Task: estimate the GGA-PBEsol result for neutral Cu at an interstitial site (Cuᵢ) in ordered Mg₀.₂₅Cd₀.₁₂₅Zn₀.₆₂₅O in R3m (48-atom supercell, referenced to the pure elements).
Answer: defect formation energy 2.05 eV

Task: estimate the MACE-MPA-0 (machine-learned potential) result for neutral Pt on the Mn site (Pt_Mn) in MnPt₅ in C2/m (Mn-rich environment, 36 atoms per supercell).
Answer: defect formation energy 1.33 eV

Q: What does HSE give for a neutral Pt monovacancy (V_Pt) (site 1 of 2) in Cs₂Pt₃Te₄ in Fmmm (36-atom supercell, referenced to the pure elements) (remark: doubtful: it includes the strain energy of another functional's geometry)?
A: The defect formation energy is 2.65 eV.

Task: estimate the r2SCAN+D3(BJ) result for a neutral Sr interstitial in SrGa2O4 in I-42d (28-atom cell, from the pure elements).
Answer: defect formation energy 2.35 eV

Q: What does rVV10 give for a neutral Zr vacancy in Tl2ZrS3 in P21/m (24-atom cell, from the pure elements)?
A: The defect formation energy is 7.70 eV.

Q: What does SevenNet-l3i5 (machine-learned potential) give for a neutral vanadium monovacancy (v_V) in VIrRh₂ in P4/mmm (32-atom supercell, referenced to the pure elements)?
A: The defect formation energy is 2.19 eV.

Q: What does SevenNet-0 (machine-learned potential) give for a neutral Sr vacancy (site 1 of 3) in Sr3TiRuO7 in I4mm (48-atom cell, from the pure elements)?
A: The defect formation energy is 4.99 eV.

Q: What does GGA-PBEsol give for neutral Se on the Rh site (Se_Rh) in LaRh₆Se₈ in R3̄ (30-atom supercell, referenced to the pure elements)?
A: The defect formation energy is 1.40 eV.

Q: What does vdW-DF2 give for a neutral Si monovacancy (V_Si) (site 6 of 6) in ordered Sn₀.₁Ge₀.₃Si₀.₆ in Imm2 (30-atom supercell, referenced to the pure elements) (remark: doubtful: it includes the strain energy of another functional's geometry)?
A: The defect formation energy is -0.10 eV.

Q: What does r2SCAN+SOC give for neutral Pt on the Pd site (Pt_Pd) (site 2 of 7) in PtPd₁₄Bi in Amm2 (32-atom supercell, referenced to the pure elements) (remark: doubtful: it includes the strain energy of another functional's geometry)?
A: The defect formation energy is -0.06 eV.

Task: estimate the HSE result for neutral Zn on the Mg site (Zn_Mg) (next to 4 S) in Mg₃Zn₃S₅Se in Cm (36-atom supercell, referenced to the pure elements).
Answer: defect formation energy 1.24 eV

Q: What does HSE give for neutral B at an interstitial site (Bᵢ) in Ta₄Nb₂C₃ in P3m1 (36-atom supercell, referenced to the pure elements) (remark: doubtful: it includes the strain energy of another functional's geometry)?
A: The defect formation energy is -0.32 eV.

Q: What does HSE give for neutral interstitial F (Fᵢ) in silver(I) fluoride in P6₃/mmc (F-rich environment, 36 atoms per supercell) (remark: doubtful: it includes the strain energy of another functional's geometry)?
A: The defect formation energy is 0.63 eV.

Q: What does GGA-PBEsol give for a neutral Cu monovacancy (V_Cu) (site 1 of 2) in TiCu₃S₄ in I4̄2m (32-atom supercell, referenced to the pure elements)?
A: The defect formation energy is 1.43 eV.

Q: What does MS-PBEl give for a neutral P vacancy (site 2 of 2) in Ga3Al2P2As3 in Cm (30-atom cell, from the pure elements) (remark: doubtful: it includes the strain energy of another functional's geometry)?
A: The defect formation energy is 3.65 eV.

Q: What does r²SCAN give for neutral interstitial Cd (Cdᵢ) in ordered CdSe₀.₇₅Te₀.₂₅ in P3m1 (48-atom supercell, referenced to the pure elements)?
A: The defect formation energy is 1.66 eV.

Q: What does vdW-DF-cx give for a neutral Au monovacancy (V_Au) (site 2 of 2) in AuBiO₂ in C2/m (32-atom supercell, referenced to the pure elements) (remark: doubtful: it includes the strain energy of another functional's geometry)?
A: The defect formation energy is 0.87 eV.

Q: What does GGA-PBEsol give for a neutral Au monovacancy (V_Au) in BaPd₂Au₄ in I4/mmm (28-atom supercell, referenced to the pure elements)?
A: The defect formation energy is 0.85 eV.

Task: estimate the HSE result for neutral H at an interstitial site (Hᵢ) in TaVRh₆ in P4/mmm (32-atom supercell, referenced to the pure elements) (remark: doubtful: it includes the strain energy of another functional's geometry).
Answer: defect formation energy 0.11 eV

Q: What does HSE give for a neutral Fe-on-Ga antisite in Fe6Ga2B in P31m (27-atom cell, from the pure elements) (remark: doubtful: it includes the strain energy of another functional's geometry)?
A: The defect formation energy is 0.55 eV.

Q: What does r²SCAN give for neutral H at an interstitial site (Hᵢ) in K₂RuO₂F₄ in C2/m (36-atom supercell, referenced to the pure elements)?
A: The defect formation energy is -1.14 eV.

Task: estimate the GGA-PBEsol result for a neutral Nb monovacancy (V_Nb) in NbCr in Pm3̄m (Cr-rich environment, 32 atoms per supercell).
Answer: defect formation energy 4.79 eV

Q: What does GGA-PBEsol give for a neutral Y monovacancy (V_Y) (site 1 of 3) in ordered Y₃Sc₀.₅Al₀.₅N₄ in R3̄m (48-atom supercell, referenced to the pure elements) (remark: doubtful: the cell isn't fully relaxed)?
A: The defect formation energy is 8.97 eV.

Task: estimate the PET-OMat-S (machine-learned potential) result for a neutral Yb-on-Cd antisite in YbCdGe in P31m (27-atom cell, from the pure elements).
Answer: defect formation energy -0.66 eV

Q: What does r2SCAN+rVV10 give for a neutral Se-on-Pt antisite in TiPtS2Se2 in Pm (24-atom cell, from the pure elements)?
A: The defect formation energy is 2.10 eV.

Task: estimate the rVV10 result for a neutral Se monovacancy (V_Se) (6-fold site) in Sb₆Se₄Te₅ in P1̄ (30-atom supercell, referenced to the pure elements).
Answer: defect formation energy 1.72 eV

Task: estimate the HSE result for neutral H at an interstitial site (Hᵢ) in V₆MnCo in P4/mmm (32-atom supercell, referenced to the pure elements) (remark: doubtful: it includes the strain energy of another functional's geometry).
Answer: defect formation energy -0.12 eV

Task: estimate the PET-OMat-S (machine-learned potential) result for a neutral Rh-on-Pd antisite (site 3 of 7) in RhPd14Ag in Amm2 (48-atom cell, from the pure elements).
Answer: defect formation energy 0.20 eV

Q: What does GGA-PBEsol give for a neutral Zn monovacancy (V_Zn) (site 2 of 2) in MgHgZnS₃ in P3m1 (48-atom supercell, referenced to the pure elements)?
A: The defect formation energy is 3.82 eV.

Task: estimate the r2SCAN+rVV10 result for a neutral Fe monovacancy (V_Fe) (site 4 of 4) in Fe₇Co in R3̄m (Co-rich environment, 32 atoms per supercell).
Answer: defect formation energy 2.11 eV

Q: What does GGA-PBEsol give for neutral Zr on the Zn site (Zr_Zn) (8-fold site) in Y₂ZrZn₃ in P3̄m1 (36-atom supercell, referenced to the pure elements)?
A: The defect formation energy is 1.50 eV.

Q: What does r2SCAN+SOC give for neutral Al on the Zr site (Al_Zr) in Zr₃IrRhNiAl₃ in P3 (27-atom supercell, referenced to the pure elements) (remark: doubtful: it includes the strain energy of another functional's geometry)?
A: The defect formation energy is 1.08 eV.